Simulation summary

r2SCAN predicts that vanadium (V, which isn't a vacancy) on Be's site in wurtzite BeO (space group P63mc) has a distance from the V atom to its nearest neighbour, O (charge +3) of 1.72 Å, a displacement of the V atom from the lattice site (charge +3) of 0.12 Å, a distance from the V atom to its nearest neighbour, O (charge 0) of 1.93 Å, a displacement of the V atom from the lattice site (charge 0) of 0.25 Å, a distance from the V atom to its nearest neighbour, O (charge -1) of 1.99 Å and a displacement of the V atom from the lattice site (charge -1) of 0.17 Å.